DFT results

Within HSE06+D3(BJ), C<sub>7</sub>H<sub>3</sub>IN<sub>4</sub> in P2<sub>1</sub> is found to have a calculated E<sub>g</sub>^dir of 3.636 eV and an orientationally averaged effective hole mass (harmonic average) of 1.757 m_e.